When trigonal HfInNbO6 in P-31c is calculated with r²SCAN, the first-order pressure coefficient of the electronic gap is 12.7 meV/GPa, the calculated band-gap deformation potential dE_g/d ln V is -2.13 eV, the calculated direct-gap volume deformation potential a_V is -2.95 eV and the K is 167 GPa.